Calculated properties

1. Ga₅Al₄SbAs₆P₂ (Imm2): HSE06 hybrid DFT energy of formation -0.51 eV/atom
2. Fe4GaS8 (F-43m): r2SCAN+rVV10 energy of formation -0.49 eV/atom